| Crystal | Space group | Method | Calculated density [g/cm^3] | Energy relative to competing phases [meV/atom] | Cohesive energy E$_{c}$ [eV per atom] |
|---|---|---|---|---|---|
| Mn$_{7}$Ni$_{2}$Mg$_{11}$Ge$_{10}$O$_{40}$ | R$\bar{3}$m | r2SCAN | 4.88 | 22 | 5.13 |
| Tl2CuFeGa2Te6 | #115 | r²SCAN+rVV10 | 6.69 | 66 | 3.18 |